First-principles data

compound; symmetry; system; functional; remark; isotropic hyperfine constant a(²⁹Si) [MHz]; axial spin-dipolar term b of the ²⁹Si A-tensor (A∥ = a_iso + 2b) [MHz]
Si; -; Li(i)–Au(Si) pair, charge 0, spin 1, about C3v symmetry, nucleus: Si with 3 Si at 2.33 Å and 1 Au at 2.36 Å, 2.36 Å from the atom with the most spin; hybrid DFT (HSE06); "the ground state is unsure; rough, as it's sensitive to the k-mesh; the isotropic part lacks core polarization"; 17.7; 0.86
GaP; -; V(Ga)–Si(Ga) pair, charge 0, spin 1, about Cs symmetry, nucleus: Si with 4 P at 2.23 to 2.30 Å, part of the defect, 4.55 Å from the atom with the most spin; PBEsol on HSE06 geometries; the isotropic part lacks core polarization; 2.93; 0.13
4H-SiC; P63mc; Al on Si's site next to Cl on C's site, 4H polytype, charge +1, spin 1/2, on the hexagonal site of C and the hexagonal site of Si, about Cs symmetry, nucleus: Si with 4 C at 1.89 to 1.91 Å and 1 Si at 2.64 Å, 2.64 Å from the atom with the most spin; r²SCAN on HSE06 geometries; "rough, as it's sensitive to the k-mesh; the isotropic part lacks core polarization"; 2.78; -1.24
β-Si3N4; P63/m, hexagonal; Si(N)–Hf(Si) pair, charge 0, spin 1/2, on the N site with 3 Si at a mean 1.74 Å, about C1 symmetry, nucleus: Si with 1 N at 2.03 Å and 2 Si at 2.34 to 2.35 Å, part of the defect and with the most spin; r²SCAN on HSE06 geometries; the isotropic part lacks core polarization; -128; -57.5
zinc-blende SiGe; F-43m; Co on Si's site, an ordered alloy, charge 0, spin 1/2, about C3v symmetry, nucleus: Si with 4 Ge at 2.39 to 2.40 Å, 3.92 Å from the atom with the most spin, mean of 3 alike; PBEsol on HSE06 geometries; "another electronic state than HSE06's; may be spin-contaminated; the isotropic part lacks core polarization"; -5.05; -0.73
sinoite (Si2N2O); -; Co(Si) center, charge -1, spin 2, about C1 symmetry, nucleus: Si with 1 O at 1.63 Å and 3 N at 1.68 to 1.74 Å, 2.96 Å from the atom with the most spin; PBEsol on HSE06 geometries; the isotropic part lacks core polarization; -2.02; -0.43